First-principles data

NbMoN2 [Pmm2] was studied in SevenNet-0 (machine-learned potential), where its G_Hill equals 114.4 GPa, its Hill Young's modulus EH equals 302.5 GPa, its ν_VRH equals 0.322, its longitudinal wave velocity of the polycrystalline aggregate equals 7.201 km s⁻¹, its transverse acoustic velocity vT in polycrystalline form equals 3.688 km s⁻¹ and its Debye temperature derived from elastic moduli equals 558.1 K.

Within MACE-MPA-0 (machine-learned potential), CaY2CrO6 [R-3] (remark: without LO-TO splitting) is found to have a top zone-centre optical mode of 614 cm^-1.